First-principles data

Task: estimate the DFT (PBE) result for a 2D form of ZrTe₂ (zirconium ditelluride) (+6% in-plane biaxial strain).
Answer: electron affinity 4.85 eV

Task: estimate the revPBE+D3(BJ) result for a 2D form of Bi₃SbTe₆ (-1.2% uniaxial strain along the shortest lattice vector).
Answer: electron affinity 4.11 eV

Q: What does DFT (PBE) give for a 2D form of PTeBiSe₂ (remark: doubtful)?
A: The electron affinity is 4.58 eV.

Task: estimate the PBE+D3(BJ) result for a 2D form of ZnCl₂ (zinc chloride) (-2% in-plane biaxial strain).
Answer: electron affinity 3.03 eV

Task: estimate the revPBE+D3(BJ) result for a sheet of MgCdCl4 (+0.75% biaxial strain in its plane).
Answer: electron affinity 3.36 eV

Task: estimate the WC result for a 2D form of AsI₃ (arsenic triiodide) (+2% in-plane biaxial strain).
Answer: electron affinity 4.01 eV

Task: estimate the DFT (PBE) result for a 2D form of SnGeO₂ (uniaxial strain of +2.4% parallel to the shortest primitive vector, no Poisson relaxation).
Answer: electron affinity 2.51 eV

Task: estimate the HSE06@PBE result for a 2D form of BiSbS₃ (uniaxial strain of +1.5% in the sheet plane, transverse to the shortest primitive vector, no Poisson relaxation) (remark: doubtful).
Answer: electron affinity 5.08 eV